Calculations on orthorhombic InGa2N3 (Imm2) with MACE-MPA-0+D3(BJ) (machine-learned potential) yield a lowest optical phonon at the zone centre (negative if imaginary) of 116.6 cm⁻¹.

With MACE-MPA-0 (machine-learned potential), we obtain for hexagonal CsCa4AsO3 (P-6m2) a lowest optical phonon at the zone centre (negative if imaginary) of -30.18 cm⁻¹.

With GFN1-xTB (tight binding), we obtain for GaAs (+2% [111] uniaxial strain) a lowest optical phonon at the zone centre (negative if imaginary) of 202.0 cm⁻¹.

With r2SCAN, we obtain for WGeSi (I4mm) (at 6 GPa) a lowest optical phonon at the zone centre (negative if imaginary) of 195.8 cm⁻¹.

Calculations on rhombohedral ZnSiN2 (R3m) with PET-OMAD-S (machine-learned potential) yield a lowest optical phonon at the zone centre (negative if imaginary) of 173.0 cm⁻¹.

With MACE-MPA-0 (machine-learned potential), we obtain for TaZrTi2Si4 (Pm) a lowest optical phonon at the zone centre (negative if imaginary) of 108.8 cm⁻¹.

Calculations on tetragonal WNi (P4/mmm) with r2SCAN yield a lowest optical phonon at the zone centre (negative if imaginary) of 173.0 cm⁻¹.

With r2SCAN, we obtain for trigonal Al3As2Sb (P3m1) (+1% biaxial strain parallel to (0001), zero out-of-plane strain) a lowest optical phonon at the zone centre (negative if imaginary) of 40.34 cm⁻¹.